r2SCAN+rVV10 predicts that Cr3Pd [Pm-3n] (on the lattice of V3Pd) (remark: doubtful) has a density of electronic states g(E) within roughly 0.2 eV on either side of the Fermi level of 0.723 states/eV per atom.